GGA-PBEsol run on Pd9CoFe2 (P4/mmm, no. 123) finished: a-axis lattice constant = 3.814 Å, unit-cell parameter c = 11.46 Å, crystallographic density Dx = 11.24 g/cc, average nearest-neighbor distance = 2.695 Å, shortest Pd–X distance (X in the first shell) = 2.693 Å, longest Pd bond length in the first coordination shell = 2.710 Å
r²SCAN run on Sn6Si3C (I-4m2, no. 119), under 4 GPa pressure finished: a-axis lattice constant = 4.051 Å, unit-cell parameter c = 30.12 Å, crystallographic density Dx = 5.434 g/cc, average nearest-neighbor distance = 2.451 Å, shortest Si–X distance (X in the first shell) = 2.381 Å, longest Si bond length in the first coordination shell = 2.537 Å